Crystal & Symmetry & System & Functional & Surface energy [J/m2] \\
\hline
Ta$_3$Ru$_5$B$_2$ & P4/mbm, tetragonal & (311) surface & r²SCAN & 3.13 \\
SrBi$_3$ & Pm$\bar{3}$m, cubic & (111) surface & r²SCAN & 0.40 \\
SrAg$_5$ & P6/mmm, hexagonal & (20$\bar{2}$1) surface & r²SCAN & 0.83 \\
TaV$_2$C & Cmcm, orthorhombic & (041) surface & r²SCAN & 3.06 \\
BaMg$_4$Si$_3$ & P4/mmm, tetragonal & (113) surface & r²SCAN & 0.87 \\
InAlSe$_3$ & P6$_1$, hexagonal & (10$\bar{1}$1) surface & r2SCAN+rVV10 & 0.51 \\
Sc4V23PdGe24 & C2 & (010) surface & r²SCAN & 1.63 \\
palmierite-type Sr$_3$V$_2$O$_8$ & - & (11$\bar{2}$0) surface & r²SCAN & 0.79 \\
Be8AlSn7As16 & I-4 & (100) surface & r²SCAN & 0.85 \\
NaSi2N3 & Cmc21 & (010) surface & r2SCAN+rVV10 & 2.05 \\
PrGeSi & Imma, orthorhombic & (103) surface & r²SCAN & 0.70 \\
Ag$_2$HgSnTeSe$_3$ & Cm, monoclinic & (11$\bar{1}$) surface & r²SCAN & 0.25 \\